At the r2SCAN level, CoFe₃(101) (space group I4/mmm) (outermost layer a half-occupied layer of Fe, subsurface Fe and Co) shows an E_vac − E_F of 4.17 eV.
According to r2SCAN, alpha-Bi₂Rh(100) (outermost layer Bi, subsurface Rh) has an E_vac − E_F of 4.41 eV.
According to r2SCAN, NiTmGe₂(131) (space group Cmcm) (outermost layer Ni, subsurface Ge) has an E_vac − E_F of 4.18 eV.
According to r2SCAN, Ga₄Ce₃Cl(101) (space group I4/mcm) (outermost layer Ga, subsurface CeGa) has an E_vac − E_F of 3.51 eV.
According to r2SCAN, Mn₂NdSi₂(101) (space group I4/mmm) (outermost layer Mn, subsurface Si) has an E_vac − E_F of 4.11 eV.
According to r2SCAN, the (010) surface of Zr3NiO (space group Cmcm) (ending in half a plane of O over Zr) has an E_vac − E_F of 3.53 eV.
At the r2SCAN level, Rh₃SmC(111) (space group Pm3̄m) (outermost layer C, subsurface SmRh₃) shows an E_vac − E_F of 4.13 eV.
According to r2SCAN, the (111) surface of YMgCu4 (space group F-43m) (ending in half a plane of Mg over 3 Cu) has an E_vac − E_F of 3.48 eV.